{"formula": "Ta6WRh", "sg": "I4/mmm", "xc": "DFT (r2SCAN)", "shear elastic modulus [GPa]": 96.1, "modulus of elasticity in tension [GPa]": 253, "Poisson's ratio ν": 0.32, "density [g/cm³]": 16.6, "inverse volume compressibility [GPa]": 230, "universal anisotropy factor AU": 0.04}